Compound & Space group & Theory & Formation energy [eV atom⁻¹] \\
\hline
ordered Hf$_{0.8}$Zr$_{0.2}$S$_{1.8}$Se$_{0.2}$ & P3m1, #156 & rev-vdW-DF2 & -1.69 \\